formula & symmetry & theory & remark & result \\
\hline
MgCuPd₂ & P4/mmm, tetragonal & PET-OMat-S (machine-learned potential) & - & shear modulus (Hill average) 38.17 GPa; Young's modulus (Hill average) 103.4 GPa; elastic constant C11 201.5 GPa; elastic constant C12 55.58 GPa; elastic constant C13 113.8 GPa; elastic constant C33 117.9 GPa \\
K₃Tl₂InO₆ & C2/m, monoclinic & DFT-PBEsol & - & shear modulus (Hill average) 39.56 GPa; Young's modulus (Hill average) 102.9 GPa; Poisson's ratio (Hill average) 0.301; longitudinal speed of sound in a polycrystal 4.545 km/s; transverse speed of sound in a polycrystal 2.426 km/s \\
Ti₂GaC & R3m, rhombohedral & PET-OMat-S (machine-learned potential) & - & shear modulus (Hill average) 89.64 GPa; Young's modulus (Hill average) 219.5 GPa; elastic constant C11 270.8 GPa; elastic constant C12 70.17 GPa; elastic constant C13 68.74 GPa; elastic constant C33 239.2 GPa \\
HfZrSb & C2/c & MACE-MPA-0 (machine-learned potential) & - & shear modulus (Hill average) 38.22 GPa; Young's modulus (Hill average) 103.5 GPa; highest zone-centre vibration of the computed cell 216.1 cm⁻¹; energy of mixing from Zr2Sb and Hf2Sb in the I4/mmm structure 2.124 meV/atom; Poisson's ratio (Hill average) 0.354; longitudinal speed of sound in a polycrystal 4.172 km/s \\
BaAl₂S₄ & I422, tetragonal & MACE-MPA-0+D3(BJ) (machine-learned potential) & - & shear modulus (Hill average) 24.53 GPa; Young's modulus (Hill average) 62.00 GPa; elastic constant C11 69.61 GPa; elastic constant C12 25.83 GPa; elastic constant C13 26.39 GPa; elastic constant C33 102.9 GPa \\
TaVGe & P4/nmm, tetragonal & MACE-MPA-0 (machine-learned potential) & doubtful: the cell is unstable against strain in DFT & shear modulus (Hill average) 81.88 GPa; Young's modulus (Hill average) 216.7 GPa; elastic constant C11 271.4 GPa; elastic constant C12 215.1 GPa; elastic constant C13 119.9 GPa; elastic constant C33 384.7 GPa \\
Ir₂Au₅ & C2/m, monoclinic & PET-OMAD-S (machine-learned potential) & - & shear modulus (Hill average) 40.67 GPa; Young's modulus (Hill average) 114.3 GPa; Poisson's ratio (Hill average) 0.406; longitudinal speed of sound in a polycrystal 3.565 km/s; transverse speed of sound in a polycrystal 1.418 km/s; elastic Debye temperature 189.6 K \\
Ti₃MoN₂ & Imma, orthorhombic & MACE-MPA-0 (machine-learned potential) & - & shear modulus (Hill average) 79.32 GPa; Young's modulus (Hill average) 213.7 GPa; Poisson's ratio (Hill average) 0.347; longitudinal speed of sound in a polycrystal 7.479 km/s; transverse speed of sound in a polycrystal 3.623 km/s; elastic Debye temperature 525.8 K \\
ordered Zr₀.₅Ti₁.₅Pd & Amm2, orthorhombic & EAM (force field) & - & shear modulus (Hill average) 26.71 GPa; Young's modulus (Hill average) 75.45 GPa; highest zone-centre vibration of the computed cell 253.5 cm⁻¹; energy of mixing from Zr2Pd and Ti2Pd in the I4/mmm structure -41.31 meV/atom; Poisson's ratio (Hill average) 0.412; longitudinal speed of sound in a polycrystal 5.091 km/s \\
ZrGe2N4 & R3m & DFT-PBEsol & - & shear modulus (Hill average) 76.02 GPa; Young's modulus (Hill average) 200.8 GPa; elastic constant C11 321.6 GPa; elastic constant C12 155.4 GPa; elastic constant C13 126.4 GPa \\
chalcopyrite-type BeSiP₂ & - & DFT-r2SCAN & - & shear modulus (Hill average) 76.71 GPa; Young's modulus (Hill average) 183.2 GPa; elastic constant C11 175.7 GPa; elastic constant C12 59.58 GPa; elastic constant C13 62.17 GPa \\
NbRuPd & P6₃/mmc, hexagonal & MACE-MPA-0 (machine-learned potential) & - & shear modulus (Hill average) 63.17 GPa; Young's modulus (Hill average) 175.2 GPa; elastic constant C11 362.6 GPa; elastic constant C12 262.5 GPa; elastic constant C13 152.2 GPa; elastic constant C33 461.4 GPa \\
W₂MoSi & P4₂/mmc, tetragonal & PET-OMAD-S (machine-learned potential) & - & shear modulus (Hill average) 127.5 GPa; Young's modulus (Hill average) 329.4 GPa; elastic constant C11 499.4 GPa; elastic constant C12 147.2 GPa; elastic constant C13 143.8 GPa; elastic constant C33 499.3 GPa \\
OsSbS & P21/c & DFT-r2SCAN & - & shear modulus (Hill average) 108.6 GPa; Young's modulus (Hill average) 266.1 GPa; Poisson's ratio (Hill average) 0.225; longitudinal speed of sound in a polycrystal 5.480 km/s; transverse speed of sound in a polycrystal 3.264 km/s \\
PbHg₃S₂Te₂ & Amm2, orthorhombic & PET-OMAD-S (machine-learned potential) & - & shear modulus (Hill average) 13.00 GPa; Young's modulus (Hill average) 35.35 GPa; Poisson's ratio (Hill average) 0.359; longitudinal speed of sound in a polycrystal 2.754 km/s; transverse speed of sound in a polycrystal 1.291 km/s; elastic Debye temperature 139.2 K \\
Ba₄AuZn & P4/mmm, tetragonal & PET-OMat-S (machine-learned potential) & - & shear modulus (Hill average) 8.98 GPa; Young's modulus (Hill average) 22.63 GPa; elastic constant C11 33.98 GPa; elastic constant C12 8.70 GPa; elastic constant C13 7.90 GPa; elastic constant C33 25.91 GPa \\
AlPOTe₂Se & P1, triclinic & MACE-MPA-0 (machine-learned potential) & - & shear modulus (Hill average) 11.94 GPa; Young's modulus (Hill average) 30.06 GPa; highest zone-centre vibration of the computed cell 884.0 cm⁻¹; energy of mixing from AlPOSe3 and AlPOTe3 in the P1 structure 3.943 meV/atom; Poisson's ratio (Hill average) 0.259; longitudinal speed of sound in a polycrystal 3.013 km/s \\
W3Fe5 & P4/mmm & MACE-MPA-0 (machine-learned potential) & - & shear modulus (Hill average) 63.91 GPa; Young's modulus (Hill average) 173.4 GPa; elastic constant C11 243.4 GPa; elastic constant C12 200.9 GPa; elastic constant C13 176.1 GPa; elastic constant C33 226.7 GPa \\
LaSbO₄ & C2/c, monoclinic & MACE-MPA-0+D3(BJ) (machine-learned potential) & - & shear modulus (Hill average) 63.17 GPa; Young's modulus (Hill average) 163.5 GPa; Poisson's ratio (Hill average) 0.294; longitudinal speed of sound in a polycrystal 5.805 km/s; transverse speed of sound in a polycrystal 3.137 km/s; elastic Debye temperature 432.5 K \\
Ga₄Al₂BP₇ & R3m, rhombohedral & PET-OMAD-S (machine-learned potential) & - & shear modulus (Hill average) 46.64 GPa; Young's modulus (Hill average) 118.5 GPa; elastic constant C11 150.2 GPa; elastic constant C12 54.79 GPa; elastic constant C13 45.93 GPa; elastic constant C33 180.7 GPa \\
BaCdSe2 & P63/mmc & SG4 & - & shear modulus (Hill average) 18.05 GPa; Young's modulus (Hill average) 48.48 GPa; elastic constant C11 72.14 GPa; elastic constant C12 43.85 GPa; elastic constant C13 36.54 GPa \\
BaSr2S3 & P-3m1 & DFT-PBEsol & - & shear modulus (Hill average) 30.97 GPa; Young's modulus (Hill average) 77.15 GPa; elastic constant C11 88.55 GPa; elastic constant C12 26.79 GPa; elastic constant C13 35.47 GPa \\
RbAu3Si & R3m & optB88-vdW & - & shear modulus (Hill average) 20.32 GPa; Young's modulus (Hill average) 55.41 GPa; elastic constant C11 116.6 GPa; elastic constant C12 65.92 GPa; elastic constant C13 48.89 GPa; elastic constant C33 74.28 GPa \\
MgCd₂ZnTe₄ & Pmm2, orthorhombic & PET-MAD-S 1.6 (machine-learned potential) & - & shear modulus (Hill average) 15.18 GPa; Young's modulus (Hill average) 40.37 GPa; highest zone-centre vibration of the computed cell 255.5 cm⁻¹; energy of mixing from Cd3ZnTe4 and Mg3ZnTe4 in the Pmm2 structure -3.761 meV/atom; Poisson's ratio (Hill average) 0.329; longitudinal speed of sound in a polycrystal 3.393 km/s \\